Within r2SCAN with HSE06 band edges, a Ru interstitial (Ru_i) in WO3 (tungstia) (space group P21/c) (remark: further charges may be stable) is found to have a (+4/+3) defect level above the top of the valence band of 1.98 eV, a (+4/+3) defect level below the bottom of the conduction band of 1.11 eV, a (+3/+2) defect level above the top of the valence band of 2.44 eV, a (+3/+2) defect level below the bottom of the conduction band of 0.65 eV, a (+2/+1) defect level above the top of the valence band of 3.02 eV and a (+2/+1) defect level below the bottom of the conduction band of 0.06 eV.